DFT results

We ran HSE06-D3(BJ)//r2SCAN+rVV10 on the reaction O-H* + (O)2GaMe* → (O)3Ga* + CH4 (later ligand exchange; following O-H* + GaMe3 → O-GaMe2* + CH4 and then O-H* + O-GaMe2* → (O)2GaMe* + CH4; the grafted Ga is bonded to two O of the surface) on amorphous SiO2 with 4.1 OH/nm² (A = 1.45 nm² per surface cell) (remark: r2SCAN+rVV10 missed its lab check on barriers; may be largely strain; one patch of a glass that a learned potential made) and found that its forward reaction barrier, Ea,fwd is 2.39 eV and its reverse barrier from the adsorbed products is 1.11 eV.

When the etch step (*Ge)2(*GeF)SiF + HF(g) → (*Ge)(*GeF)SiF2 + *GeH (HF breaking the Si-Ge back bond; Ge in place of three of the site's Si neighbours) on F-terminated Si(100)-(2×1) (one F per dimer atom) (simulation cell of 1.18 nm²) is calculated with HSE06-D3(BJ)//r2SCAN+rVV10 with a ωB97M-V cluster correction (remark: r2SCAN+rVV10 missed its lab check on barriers), the activation barrier relative to the adsorbed reactants is 1.62 eV, the transition-state energy relative to the separated reactants is 1.28 eV and the backward barrier is 1.91 eV.